Computed values

Q: What does r2SCAN give for a (001)-cut slab of Ir-In compound Ir2In5 (about 11 Å thick, with La for the outermost In)?
A: The mean density of states in a window of roughly ±0.2 eV centred on E_F is 0.351 states/eV per atom.

Task: estimate the HISS result for RbCoBiCl6 (P312).
Answer: total magnetic moment per atom 0.33 μB/atom